{"formula": "HF-induced splitting of MoO2(OH)-OMoO2OH (MoO3 model cluster) at its Mo–O bond with H3O⁺ as co-reactant under aqueous conditions", "case": "explicit solvation by 3 extra waters, 1 molar etchant in preassociated form, bond from metal to entering group formed first", "xc": "ωB97M-V/C-PCM//B3LYP-D4", "remark": "this method missed its lab check; in ωB97M-V/SMD it lies below a neighboring minimum, so is no barrier from that side; includes the metal's uptake of water; the metal may hold too few waters; forms with a further bridge, which can be much lower, were left out", "activation free energy ΔG‡ from the isolated reactants to TS1 at 25 °C (H transfer with formation of the Mo-F bond) [kJ/mol]": 30.2, "ΔG(TS3, Mo–O cleavage) vs. separated reactants at 25 °C [kJ/mol]": 21.6}